When PdCrW2O8 (space group Cmmm) is calculated with r²SCAN, the magnetic moment is 0.17 μB/atom.
When Pd₂Sc₇Te₂ (space group Imm2) is calculated with r²SCAN, the density is 5.24 g/cm³, the energy above competing phases is 9 meV/atom, the cohesive energy is 4.56 eV/atom and the states at Fermi level is 0.82 per eV per atom.
We ran r²SCAN on the (001) surface of Sr3Sc2O5Se (space group P4/mmm) and found that its ionization potential is 5.92 eV.
When Ti3N2 (space group R-3c) is calculated with r²SCAN, the formation energy is -1.63 eV/atom.
When interstitial F in MgHg3S4 (space group P-43m) is calculated with the study of a defect in DD-RSH-CAM (with r2SCAN+rVV10's lattice and size correction), the defect's donor level by DD-RSH-CAM, below the conduction-band bottom is 0.98 eV, the defect's acceptor level by DD-RSH-CAM, above the valence-band top is 0.72 eV and the defect's deepest level by DD-RSH-CAM, from the nearer band edge is 0.72 eV.
When the CuMg₄ (110) surface (space group I4/m) is calculated with RPBE, the adsorption energy of H by RPBE is 0.01 eV.
When Sr2NdTaO6 (space group P21/c) is calculated with r²SCAN, the shear modulus is 69 GPa and the Young's modulus is 178 GPa.
We ran HSE06+D3 on Bi₄SrTe₇ (space group P3̄m1) and found that its calculated least direct gap is 0.76 eV, its calculated band gap with spin-orbit coupling is 0.06 eV, its density is 7.63 g/cm³ and its energy above competing phases is 26 meV/atom.
We ran r²SCAN on a neutral N vacancy in GdHfN2 (space group R-3m) and found that its change of the net moment by a vacancy is 0.33 μB.
When cadmium disulfate (space group P2₁/c) is calculated with r²SCAN, the formation energy is -1.42 eV/atom.
We ran r²SCAN on Zr₂MgN₃ (space group Pnma) and found that its elongation of the equilibrium shape is 1.01, its flatness of the equilibrium shape is 1.02, its mean surface energy of the equilibrium shape is 1.438 J/m², its formation energy of a 5 nm particle is -1.587 eV per atom and its sphericity of the equilibrium shape is 0.82.
When VSe₂Br₂ (space group P1̄) is calculated with r2SCAN+rVV10, the largest atomic moment is 0.58 μB and the magnetisation is 0.00 T.
When IrGa₄Mg₃Ag₈F₂₈ (space group Pm) is calculated with HSEsol, the calculated band gap is 0.00 eV.
When Tl₅Ho₄ (space group P6₃/mcm) is calculated with r²SCAN, the formation energy is -0.39 eV/atom.
We ran r2SCAN+D4 on the Hf₂PSe₂ (0001) surface (space group R3̄m) and found that its surface energy is 0.13 J/m2.
We ran r²SCAN on the (113) surface of Fe4Ni (space group Fmmm) and found that its work function is 4.45 eV.